- tetragonal ordered SrS₀.₂₅Se₀.₇₅ (space group P4/mmm, #123): DFT (LDA) hole mass (harmonic mean over directions) 0.402 m_e
- cubic intermetallic TiV₄W (space group F-43m, #216), -1% isotropic strain within the (001) plane: DFT-PBEsol (remark: without LO-TO splitting) top optical phonon 406 cm-1
- tetragonal Sr₂HfSe₄ (strontium hafnium selenide) (space group I4/mmm, #139): DFT (r2SCAN) volume 29 Å³/atom
- trigonal As₅P₃ (space group P3m1, #156): r2SCAN+rVV10 density of states within about 0.2 eV of the Fermi level 0.122 states/eV per atom
- hexagonal intermetallic BaNi₃Li₂ (space group P6/mmm, #191), constrained to the BaNi₃Zn₂ lattice: AM05 calculated band gap 0.0 eV
- orthorhombic Sr₄BiMoH₄ (strontium bismuth molybdenum hydride) (space group Cmmm, #65): MACE-MPA-0 (machine-learned potential) elastic Debye temperature 216.9 K
- tetragonal intermetallic Ta₂CoRu₅ (space group I4/mmm, #139), at 1.5 GPa: hybrid DFT (HSE06) density of states within about 0.2 eV of the Fermi level 0.843 states/eV per atom
- SbInF6 (space group R-3): DFT (r2SCAN) calculated band gap 3.6 eV
- dreyerite (bismuth vanadium tetraoxide), biaxially strained by +1.6% in the (001) plane, cell otherwise fixed: DFT (r2SCAN) lowest optical phonon at the zone centre (negative if imaginary) 15.99 cm⁻¹, mean electronic relative permittivity 5.227, long-wavelength refractive index (mean over directions) 2.286, birefringence (extraordinary less ordinary index) 0.332; vs expt.: unstrained BiVO4 (phase not stated): refractive index 2.45 (single crystal, at 670 nm, mean refractive index)
- tetragonal silicon(IV) sulfide, -0.8% isotropic strain within the (110) plane: DFT (LDA) energy relative to the unstrained cell 0.564 meV/atom, mean in-plane stress, positive in tension -0.560 GPa
- tetragonal intermetallic Sc₃RuAl₂ (space group P4/mmm, #123): optB86b-vdW density of states within about 0.4 eV of the Fermi level 0.409 states/eV per atom
- hexagonal Si₅C (space group P-6m2, #187), -2% strain applied along the [1-100] axis: DFT-PBEsol (remark: without LO-TO splitting) top optical phonon 717 cm-1
- trigonal Ta₄TiCN₄ (space group P3m1, #156): DFT-PBEsol net moment 0.1 μB/atom
- rhombohedral Y₂RuTe (yttrium ruthenium telluride) (space group R-3m, #166): SevenNet-0 (machine-learned potential) (remark: without LO-TO splitting) top optical phonon 151 cm-1
- orthorhombic intermetallic TiRhPdCu (space group Pmmm, #47): DFT (r2SCAN) calculated band gap 0.0 eV
- TiSTe (space group P-6m2), at 1.5 GPa: r2SCAN+D3(BJ) net moment 0.0 μB/atom
- K2NiF4-type Ca2SiO4 (space group I4/mmm): RPA@r2SCAN energy of formation -3.2 eV/atom; vs expt.: Ca2SiO4 (monoclinic, P21/c): formation enthalpy -2308 kJ/mol
- cubic intermetallic Mo₆PtRh (space group Pm-3, #200): DFT-PBEsol bulk modulus 288 GPa
- V5RuGa2 (space group P-4m2): DFT-PBEsol (remark: doubtful) resistivity from phonons at 300 K (in the basal plane) 123.8 μΩ cm, resistivity from phonons at 300 K (along c) 226.4 μΩ cm, electron-phonon coupling constant λ 1.150, electrons' mean free path at 300 K 1.005 nm
- SrHfO3 (space group Cmcm), +3% biaxial strain in the (001) plane: DFT-PBEsol energy relative to the unstrained cell 20.85 meV/atom, mean in-plane stress, positive in tension 8.011 GPa
- orthorhombic Mg₂Cd₂SeTe₃ (space group Fmm2, #42): optPBE-vdW bulk modulus 37 GPa
- rhombohedral intermetallic BaMg₂Au (space group R3m, #160): MACE-MPA-0 (machine-learned potential) (remark: without LO-TO splitting) top optical phonon 258 cm-1
- rhombohedral intermetallic Ti₃Mo₂ (space group R-3m, #166), +2% isotropic strain within the (0001) plane: EAM (force field) lowest optical phonon at the zone centre (negative if imaginary) 162.7 cm⁻¹
- hexagonal intermetallic Zr₃Ir₂In₃ (space group P-62m, #189): hybrid DFT (HSE06) density of states within about 0.2 eV of the Fermi level 0.285 states/eV per atom
- orthorhombic intermetallic NbRuPtCu (space group Pmmm, #47): DFT-PBEsol density of states within about 0.2 eV of the Fermi level 0.252 states/eV per atom, mean Fermi velocity 4.868 10⁵ m/s, shear modulus (Hill average) 113.0 GPa, Young's modulus (Hill average) 295.3 GPa, Poisson's ratio (Hill average) 0.307, longitudinal speed of sound in a polycrystal 5.530 km/s
- tetragonal intermetallic Mg₄AgCu (space group I422, #97): TM volume 19 Å³/atom
- orthorhombic sodium cyanide (space group Pnma, #62): DFT (r2SCAN) mean electronic relative permittivity 1.655, long-wavelength refractive index (mean over directions) 1.286; vs expt.: NaCN (B1, Fm-3m): refractive index 1.452 (at 589 nm)
- ScAlN2 (space group P3m1), at 2.5 GPa: hybrid DFT (HSE06) calculated smallest direct gap 4.468 eV
- monoclinic intermetallic Sc₄TiVPd₆ (space group C2/m, #12): optB86b-vdW net moment 0.3 μB/atom
- trigonal CsCdGaCl₆ (cesium cadmium gallium chloride) (space group P312, #149), constrained to the CsPbGaCl₆ lattice: DFT-PBEsol calculated band gap 3.1 eV
- monoclinic Sr₂Lu₂Cu₂Se₃S₃ (space group Cm, #8), +3% strain applied along the [010] axis: DFT (r2SCAN) longest distance from Lu to its first shell of neighbours 3.368 Å, mean transverse strain -0.708 %
- rhombohedral Sn₂GePb₇ (space group R3m, #160): hybrid DFT (HSE06) density of states within about 0.2 eV of the Fermi level 0.186 states/eV per atom